First-principles data

- H-terminated Si(110) (apart from the reaction site), band of the antisymmetric deformation of CH3 bonded to Ga (mixed with the antisymmetric deformation of CH3 bonded to Si; 4 modes per cell) at the reacting site after the step Ga(CH3)3(g) → Ga(CH3)2* + CH3* (at two bonded surface atoms (bare Si and bare Si)), 1.3 nm² cell: rev-vdW-DF2 (remark: not checked against measurements; the product may have lower forms) IR intensity per cell with the field normal to the surface 0.8 km/mol
- OH-terminated α-cristobalite SiO2(101) with 4.9 single Si-OH groups per nm², band of the Mo-O stretch of O bonded to Mo (the higher in wavenumber of 2 such; one mode per cell) at the reacting site after the step O-SiMe3* + MoO2Cl2 → O-MoO2Cl* + SiMe3Cl (earlier: SiMe3(NMe2) binds at O-H and loses NMe2 as HNMe2), 1.6 nm² cell: r2SCAN+rVV10 (remark: not checked against measurements; the product may have lower forms) IR intensity per cell with the field normal to the surface 360 km/mol
- (0001) surface of β-Si3N4 bearing 6.0 NH2 and 6.0 NH per square nanometer, band of the twist of CH2 bonded to C and Ru (mixed with the rock of CH2 bonded to C and Ru; the lower in wavenumber of 2 such; one mode per cell) at the reacting site after the step Ru(dmbd)(CO)3 → Ru(dmbd)(CO)2* + CO (dmbd = 2,3-dimethylbutadiene), 1.5 nm² cell: rev-vdW-DF2 (remark: not checked against measurements; the product may have lower forms) IR intensity per cell with the field normal to the surface 4.6 km/mol
- hydroxylated α-Al2O3(0001), with 15.3 bridging OH per nm², band of the O-H stretch of hydrogen-bonded OH bonded to two Al and Zn (the higher in wavenumber of 2 such; one mode per cell) at the reacting site after the step O-SiMe3* + ZnEt2 → O-ZnEt* + SiMe3Et (earlier: SiMe3(NMe2) binds at O-H and loses NMe2 as HNMe2), 1.4 nm² cell: DFT (PBEsol) (remark: not checked against measurements; another conformer than in r2SCAN+rVV10; the product may have lower forms; rough, from few k-points) absolute IR intensity A per cell (E ∥ surface, both directions summed) 820 km/mol
- clean W(110) surface, band of the Mo-Cl stretch of Cl bonded to Mo (one mode per cell) at the reacting site before the step MoO2Cl* → MoO2* + Cl* (earlier: MoO2Cl2 dissociates at its bond to Cl), 1.1 nm² cell: DFT (PBEsol) (remark: not checked against measurements; other bonds also changed, which the equation doesn't show) IR intensity per cell with the field normal to the surface 34 km/mol
- clean Ru(0001) surface, band of the in-plane vibration of H bonded to three Ru (mixed with the up-and-down vibration of H bonded to three Ru; the higher in wavenumber of 2 such; one mode per cell) at the reacting site after the step C5H5* → C5H4* + H* (earlier: Cp is adsorbed alone), 1.0 nm² cell: DFT (PBEsol) (remark: not checked against measurements; the product may have lower forms) IR intensity per cell with the field normal to the surface 0.3 km/mol
- amorphous InGaZnO4 surface model (OH coverage = 6.9 nm⁻²), band of the Ga-O stretch of O bonded to Ga and Si (the higher in wavenumber of 2 such; one mode per cell) at the reacting site after the step O-H* + O-Si(SiCl3)Cl2* → (O)2Si(SiCl3)Cl* + HCl (earlier: Si2Cl6 binds at O-H and loses Cl as HCl; SiCl3 = trichlorosilyl), 1.2 nm² cell: rev-vdW-DF2 (remark: not checked against measurements; one small patch, and a learned potential made the glass; the product may have lower forms) IR intensity per cell with the field normal to the surface 57 km/mol
- H-terminated Ge(110) (apart from the reaction site), band of the Ge-H stretch of GeH bonded to three Ge (one mode per cell) beside the reacting site before the step AsH3(g) → AsH2* + H* (at two bonded surface atoms (bare Ge and bare Ge)), 1.4 nm² cell: r2SCAN+rVV10 (remark: not checked against measurements) IR intensity per cell with the field normal to the surface 17 km/mol
- clean Mo(110) surface, band of the rock of CH3 bonded to C (mixed with the skeletal bend at CH bonded to two C and N; the 7th highest in wavenumber of 8 such; one mode per cell) at the reacting site after the step SiH3(NiPr2) → SiH3* + NiPr2*, 1.1 nm² cell: DFT (PBEsol) (remark: not checked against measurements; the product may have lower forms) IR intensity per cell with the field normal to the surface 0.9 km/mol
- hydroxylated m-HfO2(-111) with 2.3 terminal and 2.3 bridging OH groups per nm², band of the antisymmetric Al-C stretch of CH2 bonded to Al and C (mixed with the bend of OH bonded to Al and Hf; one mode per cell) at the reacting site after the step O-H* + AlEt3 → O-AlEt2* + C2H6, 1.3 nm² cell: DFT (PBEsol) (remark: not checked against measurements; the product may have lower forms; rough, from few k-points) absolute IR intensity A per cell (E ∥ surface, both directions summed) 320 km/mol
- bare GaN(10-10), band of the rock of CH3 bonded to Si (the highest in wavenumber of 3 such; 3 modes per cell) at the reacting site after the step SiMe3(NMe2) → SiMe3* + NMe2*, 1.0 nm² cell: rev-vdW-DF2 (remark: not checked against measurements; the product may have lower forms) IR intensity per cell with the field normal to the surface 44 km/mol